First-principles data

Formula & Symmetry & System & Theory & Remark & Result \\
\hline
orthorhombic Na$_2$W$_2$O$_7$ & Pmma & - & r2SCAN & - & calculated density 6.35 g/cm³; energy above the convex hull of competing phases 313 meV atom⁻¹; atomization energy per atom 5.48 eV atom⁻¹; N(E$_F$) 0.34 per eV per atom \\
monoclinic Na$_4$Ga$_3$Ge$_3$O$_{12}$(OH) & Cc & - & HSE06 & - & calculated bandgap energy 4.89 eV \\
orthorhombic Ti$_3$TaSiB$_7$ & Cmcm & - & r2SCAN & - & average volume per atom 9.3 Å³ per atom \\
hexagonal Zn$_3$Ga$_2$N$_4$ & P6$_3$/mmc & - & r2SCAN & - & shear modulus of elasticity 82 GPa; Young's modulus of elasticity 212 GPa \\
hexagonal TiP$_2$O$_7$ & P6$_3$/m & (10-10) facet & r2SCAN & the crystal distorts in a learned potential & semilocal ionisation potential IP = E$_{vac}$ − E$_V$ 10.91 eV; electron affinity at the semilocal level 7.39 eV \\
CrB-type NiB & - & (111) facet & the study of adsorption in HSE06 (starting from r²SCAN's structures) & - & H adsorption energy (HSE06) -0.46 eV; HSE06 adsorption energy of CO -1.14 eV; ΔE$_{ads}$(H) − ΔE$_{ads}$(CO) (HSE06) 0.69 eV \\
orthorhombic CdTeO$_4$ & Pbcn & - & r2SCAN & - & average volume per atom 13.2 Å³ per atom \\
cubic HfRu$_3$C & Pm-3m & - & r2SCAN & - & shear modulus of elasticity 175 GPa; Young's modulus of elasticity 436 GPa \\
Cs2Pd3 & R-3m & - & r2SCAN & - & formation energy from the elements 0.11 eV atom⁻¹ \\
CaCoGe & P4/nmm & - & r2SCAN & - & calculated density 4.98 g/cm³; energy above the convex hull of competing phases 73 meV atom⁻¹; atomization energy per atom 3.99 eV atom⁻¹; N(E$_F$) 0.46 per eV per atom \\
tetragonal Mn$_2$Co & I4/mmm & - & r2SCAN & - & net spin moment 0.00 μ_B/atom \\
GdBi7In8S24 & Cm & (201) surface & r2SCAN & - & surface energy σ 0.28 J/m2 \\
La2MnTaO6 & P21/c & - & r2SCAN & - & calculated density 7.63 g/cm³; energy above the convex hull of competing phases 111 meV atom⁻¹; atomization energy per atom 6.75 eV atom⁻¹ \\
orthorhombic CaPb$_2$O$_3$ & Pnma & - & r²SCAN+rVV10 & - & bulk elastic modulus 30 GPa \\
tetragonal Mo$_6$Hg & P4/nmm & - & r2SCAN & - & formation energy from the elements 0.13 eV atom⁻¹ \\
rhombohedral ordered InTe$_{0.5}$Se$_{0.5}$ & R3m & - & HSE06 & - & formation energy from the elements -0.53 eV atom⁻¹ \\
trigonal Sc$_5$Mg$_{12}$Al & P31m & - & r2SCAN & the magnetic order is undecided & largest atomic magnetic moment 0.44 μ_B; volume magnetization μ$_{0M}$ 0.00 T; absolute value of the spin polarization at E$_F$ 0.00 %; magnetic energy difference ΔE = E$_{other}$ − E$_{FM}$ (lowest-energy other order) 0.0 meV per magnetic atom \\
triclinic Pb$_8$La$_4$V$_5$S$_{22}$ & P-1 & - & r²SCAN+rVV10 & - & exfoliation energy per unit area 32.3 meV/Å^2; E$_{exf}$ (no vdW term) 14.2 meV/Å^2 \\
trigonal MnNi$_2$Al$_3$ & P-3m1 & - & r2SCAN & - & average volume per atom 12.6 Å³ per atom \\
AgInSnSe2S2 & Imma & - & r²SCAN+rVV10 & - & bulk elastic modulus 68 GPa \\
hexagonal Ba$_3$AgRu$_2$O$_9$ & P6$_3$/mmc & (10-10) facet & r2SCAN & - & surface energy σ 0.68 J/m2 \\
monoclinic CsHf$_4$O$_7$N & Cm & - & r2SCAN & - & Wulff area ratio A$_{hkl}$/A$_{total}$ for the dominant form 29 % \\
pyrochlore Gd$_2$Mo$_2$O$_7$ & - & - & r2SCAN & - & calculated density 7.41 g/cm³; energy above the convex hull of competing phases 44 meV atom⁻¹; atomization energy per atom 6.41 eV atom⁻¹ \\
LaAlN2 & I-42d & - & r²SCAN+rVV10 & - & bulk elastic modulus 144 GPa \\